SCAN gives Rb2ScSbSe4 (space group P2/m) a conduction-band effective mass of 0.35 m0.

DFT (PBEsol) gives BaPbSn<sub>2</sub>O<sub>6</sub> (space group #155) a conduction-band effective mass of 0.51 m0.

DFT (PBEsol) predicts that Cd<sub>3</sub>HgZn<sub>4</sub>Se<sub>8</sub> (space group #160) (under 6 GPa) (remark: doubtful: the gap is so narrow that the bands may be inverted) has a conduction-band effective mass of 0.05 m0.

hybrid DFT (HSE06) gives SrPdP<sub>2</sub>O<sub>6</sub> (space group #146) a conduction-band effective mass of 0.67 m0.

rVV10 gives C4Cl4S3 (space group P-1) (at 1 GPa) a conduction-band effective mass of 1.64 m0.

DFT (r2SCAN) gives H<sub>4</sub>MnAs<sub>3</sub>NS<sub>6</sub> (space group #146) (+2.25% biaxial strain in (0001), no Poisson relaxation) a conduction-band effective mass of 1.17 m0.

r²SCAN+D3(BJ) predicts that ZrPt2S4Te2 (space group C2/m) (remark: doubtful: the gap is so narrow that the bands may be inverted) has a conduction-band effective mass of 0.75 m0.

hybrid DFT (HSE06) gives MgHgCd<sub>2</sub>Te<sub>4</sub> (space group #160) a conduction-band effective mass of 0.09 m0.

HSE06+D3(BJ) gives C<sub>7</sub>H<sub>5</sub>Cl<sub>2</sub>NO<sub>2</sub> (space group #2) (remark: doubtful) a conduction-band effective mass of 3.52 m0.

DFT (LDA) predicts that CH<sub>3</sub>N<sub>3</sub>O<sub>2</sub>S (space group #2) has a conduction-band effective mass of 5.27 m0.

DFT (PBEsol) predicts that Cu<sub>2</sub>CaSiS<sub>3</sub>Se (space group #8) has a conduction-band effective mass of 0.28 m0.

MGGAC gives Se<sub>3</sub>Te<sub>2</sub> (space group #9) a conduction-band effective mass of 0.48 m0.